Calculations on tetragonal MnRb2Cl4F2 (I4/mmm) with r2SCAN+U+rVV10 yield a mean atomic volume of 23.7 Å3/atom.
With r²SCAN, we obtain for tetragonal Pt2RuLa3 (P4/mmm) a bare conduction-electron plasma energy Ep of 4.13 eV, a lowest unscreened intraband plasma energy over electric-field directions of 3.80 eV, a first (lowest) plasmon energy of 11.30 eV, a solar absorptance of an opaque sample of 43 %, a luminous transmittance of a 10 nm thick film of 21 % and a width of the hyperbolic region of 0.00 eV.
With r²SCAN, we obtain for tetragonal Sn2GaAu3 (I4/mmm) a 5d-projected local density of states at the Fermi level per eV per gold atom of 0.082, a 4s-projected local density of states at the Fermi level per eV per gallium atom of 0.11, a 4p-projected local density of states at the Fermi level per eV per gallium atom of 0.40, a 5s-projected local density of states at the Fermi level per eV per tin atom of 0.079 and a 5p-projected local density of states at the Fermi level per eV per tin atom of 0.53.
Calculations on Nd2Mn3Sb4S12 (P-1) with r²SCAN yield a maximum atomic-sphere spin moment excluding 4f moments of 4.25 μ_B.